Simulation summary

Compound & Symmetry & System & Theory & Remark & Result \\
\hline
Al1 La3 & Pm$\bar{3}$m & at the r2SCAN equilibrium geometry & r²SCAN & the lattice has imaginary phonons at 295 K in one or more functionals & ρ₀λ product (constant mean free path approximation) 11.5 ×10⁻¹⁶ Ω m² \\
SiF adsorbed on Ni-terminated δ-Ni$_2$Si(100) (axes b < a < c) & - & in-plane cell area 1.05 nm² & rev-vdW-DF2 & the surface itself rearranges & eΦ at an adsorbate coverage of 12.4 per nm² 6.78 eV; Bader net charge per adsorbed species (mean) at 12.4/nm² 0.26 e; eΦ at an adsorbate coverage of 13.4 per nm² 6.70 eV; Bader net charge per adsorbed species (mean) at 13.4/nm² 0.27 e \\
PF$_2$(ads) on Rh(111) & - & - & r2SCAN+rVV10//rev-vdW-DF2 & the same calculation in rev-vdW-DF2 missed its lab check; the slab's lower magnetic state isn't used & formation energy w.r.t. HF(g) + PH$_3$(g) + H$_2$(g) -3.27 eV \\
dissociation of adsorbed BHF$_2$ into adsorbed BHF and F on Ir(211) & - & - & RPBE//rev-vdW-DF2 & only an estimate, as no saddle converged; the reactant is unbound in this method, so this means little & activation energy from the adsorbed reactant 0.48 eV \\